formula & space group & method & remark & energy of mixing from TeSe2O6 and TiSe2O6 in the P21/c structure [meV/atom] \\
\hline
TiTeSe4O12 & P-1 & DFT (PBEsol) & doubtful: the cell and its end members may not have kept one structure & 1.406 \\